Nb6Co16Si7 (space group Fm-3m), (100) surface; DFT-r2SCAN; surface energy 2.8 J/m²
monoclinic Pr2Rh2Cu (space group C2/c), (11-1) face; DFT-r2SCAN; surface energy 1.1 J/m²
orthorhombic PrRuAl4 (space group Pmma), (102) face; DFT-r2SCAN; surface energy 1.5 J/m²
hexagonal In2Bi (space group P63/mmc), (10-10) face; r²SCAN+rVV10 (remark: perhaps lowered by a distortion); surface energy 0.5 J/m²
tetragonal NbPd7 (space group I4/mmm), (114) face; DFT-r2SCAN; surface energy 1.7 J/m²
monoclinic PaVO5 (space group C2/c), (22-1) face; r²SCAN+rVV10 (remark: perhaps lowered by a distortion); surface energy 0.9 J/m²
Ni2B (space group I4/mcm), (101) surface, no spin; DFT-r2SCAN; surface energy 2.5 J/m²
trigonal RbK2GdV2O8 (space group P-3m1), (0001) face; r²SCAN+U; surface energy 0.4 J/m²
AgAl3As2Te2 (space group Fmm2), (010) surface; DFT-r2SCAN; surface energy 0.6 J/m²
triclinic ordered LaSe1.75S0.25 (space group P1), (121) face; DFT-r2SCAN; surface energy 0.6 J/m²
monoclinic ordered Hf1.5Zr0.5N (space group Pm), (201) face; DFT-r2SCAN; surface energy 2.0 J/m²
tetragonal Al2SeS2 (space group I41md), (110) face; r²SCAN+rVV10; surface energy 0.7 J/m²
Be2SnSiAs4 (space group I-4), (102) surface; DFT-r2SCAN; surface energy 0.9 J/m²
tetragonal Zn2SiSe4 (space group I-4), (103) face; r²SCAN+rVV10 (remark: may be polar); surface energy 0.7 J/m²
AlB2-type vanadium diboride (space group P6/mmm), (10-11) face; DFT-r2SCAN; surface energy 2.1 J/m²
tetragonal rubidium pentafluoroaluminate (space group P4/mmm), (211) face; r²SCAN+rVV10; surface energy 0.4 J/m²
hexagonal LuPtSn (space group P-62m), (11-21) face; DFT-r2SCAN; surface energy 1.1 J/m²
hexagonal Cu2HfGa (space group P63/mmc), (20-23) face; DFT-r2SCAN (remark: perhaps lowered by a distortion); surface energy 2.0 J/m²
rhombohedral Ti6VO12 (space group R-3), (21-31) face; DFT-r2SCAN; surface energy 1.0 J/m²
tetragonal TiMo7 (space group P4/mmm), (312) face; DFT-r2SCAN; surface energy 3.1 J/m²
BaGe2P2 (space group P42mc), (001) surface; r²SCAN+rVV10; surface energy 0.9 J/m²
monoclinic Ca2Au7Al3 (space group P2/m), (001) face; DFT-r2SCAN; surface energy 1.0 J/m²
Ca3Bi4 (space group Cmcm), (010) surface; DFT-r2SCAN; surface energy 0.4 J/m²
trigonal Li3ScBi2 (space group P-3m1), (01-13) face; DFT-r2SCAN; surface energy 0.5 J/m²